Computed values

Crystal & Space group & Case & Functional & Result \\
\hline
VNb$_{3}$Si$_{2}$C$_{2}$ & P3m1, No. 156 & on the lattice of Nb3VGa2C2 & TPSS & density of states within about 0.2 eV of the Fermi energy 0.581 states/eV per atom \\
In$_{2}$PdIrMg$_{4}$ & P$\bar{6}$m2, No. 187 & on the lattice of Mg4IrNiIn2 & DFT-LDA & density of states within about 0.2 eV of the Fermi energy 0.484 states/eV per atom \\
Hf$_{4}$N & Pm$\bar{3}$m, No. 221 & - & SCAN & V/N 18 Å3/atom \\
PbZr$_{3}$Ca$_{4}$O$_{12}$ & Im$\bar{3}$m, No. 229 & - & DFT (PBEsol) & lowest Γ-point phonon frequency excluding acoustic modes (imaginary reported as negative) -233.8 1/cm; one-third of the trace of the high-frequency dielectric tensor 4.728; long-wavelength index of refraction (isotropic average) 2.174; refractive index difference n$_{e}$ − n$_{o}$ 0.000 \\
Ga$_{2}$S$_{2}$Te & I4$_{1}$md, No. 109 & - & WC & calculated electronic band gap 2.0 eV \\
Mn4Pt3Ni & P4/mmm & on the lattice of Mn4Co3Ni & DFT (PBEsol) & net magnetization 1.3 Bohr magnetons per atom \\
AgCuTi$_{4}$ & P4/mmm, No. 123 & - & EAM (force field) & V/N 17 Å3/atom \\
Ba$_{3}$As$_{2}$O$_{8}$ & R$\bar{3}$m, No. 166 & - & DSH+SOC & calculated min. direct gap 8.452 eV \\